First-principles data

| formula | symmetry | system | functional | result |
|---|---|---|---|---|
| N₅Nb₄Ta | I4/m | - | PET-MAD-S 1.6 (machine-learned potential) | volume per atom 11 Å³ per atom |
| chalcopyrite As₂GeMg (110) surface | - | 8.4 Å thick layer | PBEsol | electron affinity (EA) 4.4 eV |